First-principles data

Y2CrFe3Co2C2 (Fmmm); HSE06 (remark: doubtful: the cell isn't fully relaxed); magnetic moment per atom 1.3 μ_B/atom
CsBiN (C2/m, no. 12); r2SCAN; electronic DOS in a window of about ±0.2 eV centered on the Fermi energy 0.556 states/eV per atom
HfCoAl$_5$ (P4/mmm, no. 123), neutral Al antisite on the Hf site (Al$_{\mathrm{Hf}}$), 28-atom cell, chemical potentials of the pure elements; r2SCAN; energy of formation 2.5 eV
Al$_5$PAs$_2$Sb$_2$ (R3m, no. 160), neutral vacant Al site (Va$_{\mathrm{Al}}$) (site 4 of 5), supercell of 70 atoms; r2SCAN; max. atomic spin moment m$_s$ 0.338 μ_B
ScCr$_2$Te$_4$ (C2/m, no. 12); SevenNet-0 (machine-learned potential); bulk modulus 39 GPa
Ta$_2$CuS$_4$ (P3m1, no. 156), Br-for-S substitution (Br$_{\mathrm{S}}$) (site 4 of 4), sublattice concentration 1/16; rev-vdW-DF2; energy of substitution 1.1 eV
(110)-oriented Sr$_3$In$_4$Ge$_2$ surface (C2/m, no. 12), 12.9 Å thick film; r2SCAN; WF 3.5 eV
PtCuAl$_4$ (C2/m, no. 12), neutral vacant Al site (Va$_{\mathrm{Al}}$) (next to 1 Cu and 3 Pt), 36-atom cell, chemical potentials of the pure elements; SevenNet-l3i5 (machine-learned potential); energy of formation 2.1 eV
Pb$_2$CdSeTe$_2$ (P3m1, no. 156), neutral O interstitial (O$_{\mathrm{i}}$), supercell of 24 atoms; HSE06; computed largest gap near E$_F$ 0.940 eV; computed electronic gap between occupied and empty levels 0.940 eV
TiGeO$_4$, (100) thin film, roughly 9 angstroms thick, using the ordered phase's crystallographic axes; HSE12s+SOC; computed smallest valence-to-conduction band gap at the same k-point 4.793 eV
MgLa$_2$Cu$_3$Zn$_4$ (P$\bar{4}$m2, no. 115), neutral Cu antisite on the Zn site (Cu$_{\mathrm{Zn}}$) (site 3 of 3), supercell of 30 atoms; r2SCAN+SOC (remark: doubtful: the cells may differ in a second way, such as a distortion that only some of them made, so their differences needn't come from the stated change); electronic DOS in a window of about ±0.4 eV centered on the Fermi energy 0.657 states/eV per atom
Mg$_5$Sc$_6$Al (Cmmm, no. 65), Ag-for-Mg substitution (Ag$_{\mathrm{Mg}}$) (next to 6 Mg and 8 Sc), sublattice concentration 1/15; r2SCAN; electronic DOS in a window of about ±0.4 eV centered on the Fermi energy 0.871 states/eV per atom
RhCo5Ni (R3m), (11-20) surface, 5.0 Å film; PET-OMat-S (machine-learned potential); E$_{surf}$ 2.3 J/m^2
CdSO4 (Cmcm), substitutional N impurity at the O site (N_O) (2-fold site), 1 in every 24 substituted; HSE06; computed largest gap near E$_F$ 2.923 eV; computed electronic gap between occupied and empty levels 2.923 eV; total magnetization of the cell 1 μ_B; max. atomic spin moment m$_s$ 0.578 μ_B
fergusonite gadolinium niobate, Cu-for-Nb substitution (Cu$_{\mathrm{Nb}}$), sublattice concentration 1/4; HISS; computed electronic gap between occupied and empty levels 2.332 eV; total magnetization of the cell 26 μ_B; max. atomic spin moment m$_s$ 6.937 μ_B
TiBiAl2O6 (R3), Hf substituting for Ti, 1 in 4; r2SCAN; cell length a 5.218 Å; c lattice constant 13.26 Å; ⟨d$_{NN}$⟩ (dopant site, 6-fold coordination) 2.127 Å; relative change in mean atomic volume 0.938 %
W (tungsten); revTPSS; electronic DOS in a window of about ±0.4 eV centered on the Fermi energy 0.517 states/eV per atom
V$_2$Zn$_3$HgGa$_2$ (Fmmm, no. 69); PET-OMat-S (machine-learned potential); bulk modulus 107 GPa
PdF4 (I41md), Ag substituting for Pd, 1 in 8; HSE06; computed largest gap near E$_F$ 1.656 eV; computed electronic gap between occupied and empty levels 1.656 eV; total magnetization of the cell 1 μ_B; max. atomic spin moment m$_s$ 0.354 μ_B
Ba$_3$LaSn$_2$O$_9$ (P$\bar{3}$m1, no. 164), Ga-for-Sn substitution (Ga$_{\mathrm{Sn}}$), sublattice concentration 1/4; r2SCAN; electronic DOS in a window of about ±0.4 eV centered on the Fermi energy 0.732 states/eV per atom
BaSr$_7$Pd$_2$Au$_6$ (Fmm2, no. 42); PBEsol; heat of formation -0.7 eV/atom
Ga$_3$Al$_4$As$_2$Sb$_5$ (P1, no. 1), Sn-for-Al substitution (Sn$_{\mathrm{Al}}$) (site 3 of 4), sublattice concentration 1/8; r2SCAN (remark: doubtful); energy of substitution 1.4 eV
Mg2Sc6CO (Fm-3m), Cd substituting for Mg, 1 in 6; r2SCAN; cell length a 9.078 Å; ⟨d$_{NN}$⟩ (dopant site, 12-fold coordination) 3.189 Å; relative change in mean atomic volume -0.658 %
(100)-oriented CaMnRuSi$_2$ surface (I$\bar{4}$m2, no. 119), 6.0 Å thick film; PBEsol; E$_{surf}$ 2.0 J/m^2